First-principles data

Task: estimate the r2SCAN on HSE06 geometries result for an indium atom occupying a tin lattice site neighboring an indium atom occupying a tin lattice site in tetragonal rutile tin dioxide (charge +1, spin 3/2, about C1 symmetry, nucleus: Sn with 6 O at 2.00 to 2.13 Å, 2.13 Å from the atom with the most spin) (remark: a lower, rearranged state exists; a state with opposed spins is lower; the ground state is unsure; the isotropic part lacks core polarization).
Answer: isotropic ¹¹⁹Sn hyperfine coupling a 53.4 MHz and axial ¹¹⁹Sn hyperfine coupling b (A∥ = a + 2b) 2.04 MHz